Ag$_2$S [P2$_1$2$_1$2$_1$] | r²SCAN | formation enthalpy -0.10 eV per atom; vs experiment: Ag2S (α, orthorhombic, P21/c): formation enthalpy -32.6 kJ/mol (298 K)
MgGe$_3$Te$_4$ [R3m] | HSE06 | calculated direct band gap 0.95 eV
cubic Cs$_3$Sb | r2SCAN+rVV10 | ρ 4.61 g cm⁻³ | energy relative to competing phases 5 meV per atom | cohesive energy per atom 1.86 eV per atom; vs experiment: density 4.4 g/cm³ (cubic)
Cs2Pb3Te3Cl2 [I4/mmm] | r2SCAN+rVV10 | formation enthalpy -1.15 eV per atom
YTe5 [P4/nmm] | r2SCAN+rVV10 | spin polarization of the current (negative for minority spin) 0.0 % | rms Fermi velocity 12.63 10⁵ m/s | resistivity–MFP product 14.2 10⁻¹⁶ Ω m² | ρλ along the best axis 9.5 10⁻¹⁶ Ω m² | largest principal plasma frequency 8.64 eV | average in-plane plasma frequency 8.64 eV
CsHICl [P4/mbm] | r2SCAN+rVV10 | cell volume per atom 34.8 Å³ per atom
Sr3PbO4 [Pm-3m] | r²SCAN | net magnetization 0.00 μB/atom
Sm$_3$NbO$_7$ [Amm2] | r2SCAN, of the electrons alone, at long wavelengths | refractive index n 2.130 | birefringence δ 0.032